Calculations on MgPbPF in P4/nmm, tetragonal with r2SCAN+rVV10 yield a volume of 19.5 Å³/atom.

Calculations on the rubidium titanium hydride Rb₂TiH₅ in P4/mmm, tetragonal with DFT (PBEsol) yield a density of states within about 0.2 eV of the Fermi level of 0.372 states/eV per atom, a spin polarisation near the Fermi level of 97.02 % and a largest spin moment on one atom of 0.648 μB.